r2SCAN+rVV10 gives a Cl atom (bonded to H, and to Hf of the surface; donating an H bond to F) of intact adsorbed HCl on amorphous HfO2 surface with F at an areal density of 6.7 atoms/nm² (adsorbate coverage of 0.84 per nm²) (remark: one small patch, and a learned potential made the glass; the surface is metastable, as it has a lower form; at best metastable, as a reacted form is lower) a bond length Cl-H of 1.31 Å, a bond length Cl-Hf (to the surface) of 2.84 Å, a hydrogen-bond length from H to its acceptor (donated to F) of 1.97 Å and a height above the adsorbate-free surface's top heavy atom of 0.1 Å.
ωB97M-V/SMD//B3LYP-D4 with no outer waters gives aqueous-phase [V(C2H4O2)(OH)(H2O)4]2+ (octahedral, triplet, ligand bound by 1 carboxyl O, protonated at carboxyl O; ligand, in any protonation state: acetate) a Wiberg bond order from V to the ligand's carboxyl O of 0.37, a Wiberg bond order from V to hydroxide of 0.78, a lowest Wiberg bond order from V to water of 0.30 and a highest Wiberg bond order from V to water of 0.34.